Simulation summary

According to DFT-r2SCAN, PtAlTaO$_{6}$ (space group P4$_{2}$nm, tetragonal) has an electron density of states mass of 0.59 m_e, an effective density of conduction states at 300 K of 1.1e+19 per cm³, a distance to the next conduction band of 0.64 eV, a hole mass of 2.9 m_e, a hole density of states mass of 6.8 m_e and an effective density of valence states at 300 K of 4.5e+20 per cm³.

At the r2SCAN+rVV10 level, C$_{14}$H$_{24}$LiP (space group P$\bar{1}$, triclinic) shows an electron density of states mass of 1.3 m_e, an effective density of conduction states at 300 K of 3.7e+19 per cm³, a distance to the next conduction band of 0.23 eV, a hole mass of 17 m_e, a hole density of states mass of 9.2 m_e and an effective density of valence states at 300 K of 7e+20 per cm³.

At the r2SCAN+rVV10 level, PbIn$_{2}$SnCl$_{6}$ (space group R3, rhombohedral) shows an electron density of states mass of 3.2 m_e, an effective density of conduction states at 300 K of 1.5e+20 per cm³, a distance to the next conduction band of 0.04 eV, a hole mass of 4.1 m_e, a hole density of states mass of 4.0 m_e and an effective density of valence states at 300 K of 2e+20 per cm³.

At the r2SCAN+rVV10 level, CsUTe$_{2}$Cl (space group P2$_{1}$/m, monoclinic) shows an electron density of states mass of 9.0 m_e, an effective density of conduction states at 300 K of 6.7e+20 per cm³, a distance to the next conduction band of its spin of 0.00 eV, a hole mass of 9.1 m_e, a hole density of states mass of 9.4 m_e and an effective density of valence states at 300 K of 7.2e+20 per cm³.

At the r2SCAN+U level, SrFeF$_{5}$ (space group Immm, orthorhombic) shows an electron density of states mass of 38 m_e, an effective density of conduction states at 300 K of 5.8e+21 per cm³, a distance to the next conduction band of its spin of 0.11 eV, a hole mass of 2.5 m_e, a hole density of states mass of 10 m_e and an effective density of valence states at 300 K of 8.3e+20 per cm³.

At the r2SCAN+rVV10 level, InSn$_{3}$Cl$_{7}$ (space group C2/m, monoclinic) shows an electron density of states mass of 1.9 m_e, an effective density of conduction states at 300 K of 6.5e+19 per cm³, a distance to the next conduction band of 0.24 eV, a hole mass of 1.4 m_e, a hole density of states mass of 2.6 m_e and an effective density of valence states at 300 K of 1.1e+20 per cm³.

At the DFT-r2SCAN level, SrC$_{2}$O$_{4}$·H$_{2}$O (space group P$\bar{1}$, triclinic) shows an electron density of states mass of 4.9 m_e, an effective density of conduction states at 300 K of 2.7e+20 per cm³, a distance to the next conduction band of 0.26 eV, a hole mass of 6.2 m_e, a hole density of states mass of 8.2 m_e and an effective density of valence states at 300 K of 5.9e+20 per cm³.

According to r2SCAN+rVV10, Cd$_{4}$Te$_{3}$S (space group Pmn2$_{1}$, orthorhombic) has an electron density of states mass of 0.11 m_e, an effective density of conduction states at 300 K of 9.1e+17 per cm³, a distance to the next conduction band of 0.82 eV, a hole mass of 0.81 m_e, a hole density of states mass of 1.0 m_e and an effective density of valence states at 300 K of 2.6e+19 per cm³.

According to DFT-r2SCAN, Ba$_{3}$Ge$_{2}$B$_{6}$O$_{16}$ (space group P$\bar{1}$, triclinic) has an electron density of states mass of 0.65 m_e, an effective density of conduction states at 300 K of 1.3e+19 per cm³, a distance to the next conduction band of 0.92 eV, a hole mass of 7.9 m_e, a hole density of states mass of 8.2 m_e and an effective density of valence states at 300 K of 5.9e+20 per cm³.

According to DFT-r2SCAN, BaGeF$_{6}$ (space group R$\bar{3}$, rhombohedral) has an electron density of states mass of 0.62 m_e, an effective density of conduction states at 300 K of 1.2e+19 per cm³, a distance to the next conduction band of 3.17 eV, a hole mass of 5.9 m_e, a hole density of states mass of 6.2 m_e and an effective density of valence states at 300 K of 3.8e+20 per cm³.

At the r2SCAN+rVV10 level, Sr$_{3}$GeBr$_{2}$ (space group Immm, orthorhombic) shows an electron density of states mass of 0.45 m_e, an effective density of conduction states at 300 K of 7.6e+18 per cm³, a distance to the next conduction band of 0.72 eV, a hole mass of 0.37 m_e, a hole density of states mass of 0.70 m_e and an effective density of valence states at 300 K of 1.5e+19 per cm³.

According to DFT-r2SCAN, Ba3SrSi2 (space group Pmc21) has an electron density of states mass of 0.60 m_e, an effective density of conduction states at 300 K of 1.2e+19 per cm³, a distance to the next conduction band of 0.53 eV, a hole mass of 0.82 m_e, a hole density of states mass of 1.0 m_e and an effective density of valence states at 300 K of 2.5e+19 per cm³.

At the DFT-r2SCAN level, Na4Y3ScS8 (space group R-3m) shows an electron density of states mass of 0.82 m_e, an effective density of conduction states at 300 K of 1.8e+19 per cm³, a distance to the next conduction band of 0.05 eV, a hole mass of 0.95 m_e, a hole density of states mass of 1.9 m_e and an effective density of valence states at 300 K of 6.6e+19 per cm³.

According to DFT-r2SCAN, FrRbTeF$_{6}$ (space group P3, trigonal) has an electron density of states mass of 12 m_e, an effective density of conduction states at 300 K of 1e+21 per cm³, a distance to the next conduction band of 0.27 eV, a hole mass of 8.2 m_e, a hole density of states mass of 12 m_e and an effective density of valence states at 300 K of 1.1e+21 per cm³.

According to r2SCAN+rVV10, SrAg$_{2}$SnSe$_{3}$S (space group P1, triclinic) has an electron density of states mass of 0.28 m_e, an effective density of conduction states at 300 K of 3.7e+18 per cm³, a distance to the next conduction band of 1.35 eV, a hole mass of 0.37 m_e, a hole density of states mass of 0.41 m_e and an effective density of valence states at 300 K of 6.6e+18 per cm³.

At the DFT-r2SCAN level, Cd7P10 (space group Fdd2) shows an electron density of states mass of 0.69 m_e, an effective density of conduction states at 300 K of 1.4e+19 per cm³, a distance to the next conduction band of 0.00 eV, a hole mass of 0.71 m_e, a hole density of states mass of 0.74 m_e and an effective density of valence states at 300 K of 1.6e+19 per cm³.

According to r2SCAN+rVV10, NaTl$_{3}$Cl$_{6}$ (space group P2$_{1}$/c, monoclinic) has an electron density of states mass of 1.3 m_e, an effective density of conduction states at 300 K of 3.5e+19 per cm³, a distance to the next conduction band of 0.31 eV, a hole mass of 2.4 m_e, a hole density of states mass of 5.0 m_e and an effective density of valence states at 300 K of 2.8e+20 per cm³.

At the r2SCAN+rVV10 level, Li$_{3}$YBr$_{6}$ (space group C2/c, monoclinic) shows an electron density of states mass of 2.8 m_e, an effective density of conduction states at 300 K of 1.2e+20 per cm³, a distance to the next conduction band of 0.06 eV, a hole mass of 2.0 m_e, a hole density of states mass of 3.1 m_e and an effective density of valence states at 300 K of 1.4e+20 per cm³.

At the DFT-r2SCAN level, Ge3(PO4)F3 (space group P1) shows an electron density of states mass of 2.2 m_e, an effective density of conduction states at 300 K of 8.4e+19 per cm³, a distance to the next conduction band of 0.40 eV, a hole mass of 2.4 m_e, a hole density of states mass of 2.5 m_e and an effective density of valence states at 300 K of 9.9e+19 per cm³.

At the DFT-r2SCAN level, Tl$_{2}$Zr(AsO$_{4}$)$_{2}$ (space group P$\bar{3}$, trigonal) shows an electron density of states mass of 1.6 m_e, an effective density of conduction states at 300 K of 4.9e+19 per cm³, a distance to the next conduction band of 0.44 eV, a hole mass of 3.3 m_e, a hole density of states mass of 8.0 m_e and an effective density of valence states at 300 K of 5.7e+20 per cm³.

At the r2SCAN+rVV10 level, C$_{7}$H$_{10}$N$_{2}$O$_{5}$ (space group P2$_{1}$, monoclinic) shows an electron density of states mass of 13 m_e, an effective density of conduction states at 300 K of 1.2e+21 per cm³, a distance to the next conduction band of 0.00 eV, a hole mass of 5.1 m_e, a hole density of states mass of 5.3 m_e and an effective density of valence states at 300 K of 3e+20 per cm³.

According to DFT-r2SCAN, Ba$_{2}$InPuO$_{6}$ (space group P$\bar{1}$, triclinic) has an electron density of states mass of 25 m_e, an effective density of conduction states at 300 K of 3.1e+21 per cm³, a distance to the next conduction band of its spin of 0.15 eV, a distance to the conduction bottom of the other spin of 0.48 eV, a hole mass of 3.8 m_e and a hole density of states mass of 3.3 m_e.

At the r2SCAN+rVV10 level, RbRuH$_{2}$Cl$_{8}$ (space group P$\bar{1}$, triclinic) shows an electron density of states mass of 11 m_e, an effective density of conduction states at 300 K of 8.8e+20 per cm³, a distance to the next conduction band of its spin of 0.01 eV, a hole mass of 7.7 m_e, a hole density of states mass of 10 m_e and an effective density of valence states at 300 K of 8e+20 per cm³.

At the r2SCAN+rVV10 level, VF$_{5}$ (space group P2$_{1}$, monoclinic) shows an electron density of states mass of 15 m_e, an effective density of conduction states at 300 K of 1.5e+21 per cm³, a distance to the next conduction band of 0.00 eV, a hole mass of 30 m_e, a hole density of states mass of 23 m_e and an effective density of valence states at 300 K of 2.8e+21 per cm³.

According to r2SCAN+U, CaFe$_{4}$(PO$_{4}$)$_{4}$ (space group P$\bar{1}$, triclinic) has an electron density of states mass of 20 m_e, an effective density of conduction states at 300 K of 2.3e+21 per cm³, a distance to the next conduction band of its spin of 0.10 eV, a hole density of states mass of 21 m_e, an effective density of valence states at 300 K of 2.4e+21 per cm³ and a distance to the next valence band of its spin of 0.02 eV.

At the DFT-r2SCAN level, LuBiO3 (space group R3c) shows an electron density of states mass of 1.6 m_e, an effective density of conduction states at 300 K of 5.3e+19 per cm³, a distance to the next conduction band of 0.73 eV, a hole mass of 3.4 m_e, a hole density of states mass of 14 m_e and an effective density of valence states at 300 K of 1.2e+21 per cm³.

At the DFT-r2SCAN level, Th$_{3}$As$_{2}$N$_{2}$ (space group C2/m, monoclinic) shows an electron density of states mass of 0.51 m_e, an effective density of conduction states at 300 K of 9.2e+18 per cm³, a distance to the next conduction band of 1.08 eV, a hole mass of 0.55 m_e, a hole density of states mass of 1.0 m_e and an effective density of valence states at 300 K of 2.5e+19 per cm³.

According to r2SCAN+rVV10, Tl$_{4}$Dy$_{3}$ScS$_{8}$ (space group R$\bar{3}$m, rhombohedral) has an electron density of states mass of 1.6 m_e, an effective density of conduction states at 300 K of 5.3e+19 per cm³, a distance to the next conduction band of 0.00 eV, a hole mass of 0.35 m_e, a hole density of states mass of 0.41 m_e and an effective density of valence states at 300 K of 6.6e+18 per cm³.

According to r2SCAN+U, KNiVO$_{4}$·H$_{2}$O (space group Pmn2$_{1}$, orthorhombic) has an electron density of states mass of 13 m_e, an effective density of conduction states at 300 K of 1.2e+21 per cm³, a distance to the next conduction band of its spin of 0.00 eV, a hole mass of 8.1 m_e, a hole density of states mass of 8.3 m_e and an effective density of valence states at 300 K of 6e+20 per cm³.

According to DFT-r2SCAN, Ba$_{2}$ZnMoN$_{4}$ (space group Pmmn, orthorhombic) has an electron density of states mass of 1.2 m_e, an effective density of conduction states at 300 K of 3.2e+19 per cm³, a distance to the next conduction band of 0.83 eV, a hole mass of 2.7 m_e, a hole density of states mass of 4.1 m_e and an effective density of valence states at 300 K of 2.1e+20 per cm³.

At the DFT-r2SCAN level, InAlMoO$_{6}$ (space group P4$_{2}$nm, tetragonal) shows an electron density of states mass of 1.3 m_e, an effective density of conduction states at 300 K of 3.7e+19 per cm³, a distance to the next conduction band of 0.69 eV, a hole mass of 1.9 m_e, a hole density of states mass of 1.8 m_e and an effective density of valence states at 300 K of 6.2e+19 per cm³.

At the r2SCAN+rVV10 level, CsRb2Br3 (space group Immm) shows an electron density of states mass of 0.38 m_e, an effective density of conduction states at 300 K of 5.9e+18 per cm³, a distance to the next conduction band of 1.43 eV, a hole mass of 3.1 m_e, a hole density of states mass of 8.9 m_e and an effective density of valence states at 300 K of 6.7e+20 per cm³.